tetragonal CrNbN (space group P4/nmm), antimony replacing niobium, 1 out of 8 by r²SCAN -> lattice constant a 3.032 Å, lattice constant c 7.394 Å, mean distance from the doped site to its 5 nearest neighbours 2.372 Å, change in volume per atom 2.213 %
monoclinic Hf8C2N3 (space group C2/m) by r²SCAN -> lattice constant a 10.56 Å, lattice constant b 6.464 Å, lattice constant c 5.548 Å, density 13.10 g/cm³, mean distance to the nearest neighbour 2.232 Å, β of the conventional cell 91.15 °
monoclinic Cu4Ag5 (space group C2/m), platinum replacing silver (site 2 of 3), 1 out of 20 by r²SCAN -> lattice constant a 4.091 Å, lattice constant b 4.068 Å, lattice constant c 15.96 Å, mean distance from the doped site to its 13 nearest neighbours 2.820 Å, change in volume per atom -0.502 %
Ga2AuPdCa, (100) film, ~8 Å thick, indexed on the ordered crystal's axes by GGA-PBEsol -> lattice constant a 4.178 Å, lattice constant b 10.89 Å, mean distance to the nearest neighbour 2.631 Å, height between the outermost atoms 6.657 Å